Simulation summary

1. Ga3AsSb2 [P3m1], +3% biaxial strain in the (0001) plane: DFT-r2SCAN energy relative to the unstrained cell 18.23 meV/atom, mean in-plane stress, positive in tension 3.490 GPa
2. Ca2SrP2O8 [R-3m], +2.4% uniaxial strain along [0001]: DFT-PBEsol energy relative to the unstrained cell 3.573 meV/atom, uniaxial stress, positive in tension 4.054 GPa
3. NaTlSb$_2$Se$_4$ [C2/m], +1% [001] uniaxial strain: SevenNet-0 (machine-learned potential) energy relative to the unstrained cell 0.219 meV/atom, uniaxial stress, positive in tension 0.247 GPa
4. ordered Cd$_{0.5}$Zn$_{0.5}$O [P3m1], biaxially strained by -0.75% in the (10$\bar{1}$0) plane: HSEsol (remark: doubtful: it includes the strain energy of another functional's geometry) energy relative to the unstrained cell -1.257 meV/atom
5. ordered SnS$_{1.25}$Se$_{0.75}$ [Cm], biaxially strained by -4.5% in the (100) plane: DFT (LDA) energy relative to the unstrained cell 26.70 meV/atom, mean in-plane stress, positive in tension -4.457 GPa
6. monoclinic InSe, biaxially strained by +2.4% in the (001) plane: PBE+D3(BJ) energy relative to the unstrained cell 6.219 meV/atom, mean in-plane stress, positive in tension 1.636 GPa
7. YScN$_2$ [P3m1], +3% [0001] uniaxial strain: DFT-PBE energy relative to the unstrained cell 12.01 meV/atom, uniaxial stress, positive in tension 10.11 GPa
8. Cs$_2$LiMnC$_6$N$_6$ [Fm$\bar{3}$m], -1% [110] uniaxial strain: SevenNet-0 (machine-learned potential) energy relative to the unstrained cell 0.012 meV/atom, uniaxial stress, positive in tension -0.037 GPa
9. Fe$_7$Co [Im$\bar{3}$m], -1% [110] uniaxial strain: MACE-MPA-0 (machine-learned potential) energy relative to the unstrained cell 1.008 meV/atom, uniaxial stress, positive in tension -2.708 GPa
10. HfZrCN [R3m], biaxially strained by -0.75% in the (0001) plane: PET-OMAD-S (machine-learned potential) energy relative to the unstrained cell 1.958 meV/atom, mean in-plane stress, positive in tension -3.472 GPa
11. LaYAl$_2$O$_6$ [I$\bar{4}$2m], uniaxial [100] strain of -3.6%, laterally clamped: PET-MAD-S 1.6 (machine-learned potential) energy relative to the unstrained cell 16.98 meV/atom, uniaxial stress, positive in tension -15.08 GPa
12. MgMnZnN$_3$ [Cc], (100) biaxial strain, ε$_∥$ = +2.4%, ε$_⊥$ = 0: PET-OMat-S (machine-learned potential) energy relative to the unstrained cell 12.50 meV/atom, mean in-plane stress, positive in tension 6.706 GPa